AlZnY (P6<sub>3</sub>/mmc); DFT-PBEsol; average volume per atom: 20.0 Å3/atom